Simulation summary

Cs3In3P2 (R-3m) / SevenNet-0 (machine-learned potential) (remark: doubtful: it relaxed to a cell whose proportions differ from the given one's by over 8%) / elastic constant C44: 4.06 GPa / Poisson's ratio (Hill average): 0.395 / longitudinal speed of sound in a polycrystal: 2.095 km/s / transverse speed of sound in a polycrystal: 0.872 km/s / elastic Debye temperature: 88.91 K
orthorhombic AlNi2Ca2 (Immm) / BEEF-vdW / density of states within about 0.2 eV of the Fermi level: 0.555 states/eV per atom
WAg3 (Pm-3m) / SevenNet-0 (machine-learned potential) / longitudinal speed of sound in a polycrystal: 3.669 km/s / transverse speed of sound in a polycrystal: 1.667 km/s / elastic Debye temperature: 215.0 K
triclinic C12H12Br2Cl2CuN2 (P-1) / HSE06+D3(BJ) / magnetic moment: 0.03 μB/atom